Calculated properties

Compound	Symmetry	Case	Theory	Os magnetic moment [Bohr magnetons]	Relaxation volume [Å³]	Minimum Os-Ti distance [Å]	Minimum Os-Si distance [Å]
pentatitanium trisilicide	P6₃/mcm	point defect Osᵢ	r2SCAN	0	17.0	2.26	2.91